PBE0-D3(BJ) gives the gas-phase reaction As(NMe2)2 → As(NMe2) + NMe2 an As-N internuclear distance to the outgoing ligand in the undissociated reactant of 1.838 angstrom, a sum of Wiberg-Mayer bond orders to the leaving ligand of 1.00, a compliance-based force constant of the bond that breaks of 282 N/m, a Σq_Bader over the atoms of the leaving ligand, reactant state of -0.46 e and a bond snapping energy (electronic, unrelaxed fragments) of 253 kJ mol⁻¹.